First-principles data

HSE06 predicts that a defect pair of Ti replacing Hf and Zr replacing Hf in polar orthorhombic HfO₂ (No. 29) (charge -1, spin 1/2, about C1 symmetry, nucleus: O with 2 Hf at 2.01 to 2.10 Å and 1 Ti at 2.11 Å, 2.11 Å from the atom with the most spin) (remark: the electron may be partly the host's own) has a ¹⁷O A-tensor eigenvalue of smallest magnitude of 0.21 MHz, a principal component of A(¹⁷O) with the second-largest magnitude of 4.44 MHz, a ¹⁷O principal hyperfine coupling constant (largest in magnitude) of 4.62 MHz and a core spin-polarisation contribution to A_iso(¹⁷O) of -0.16 MHz.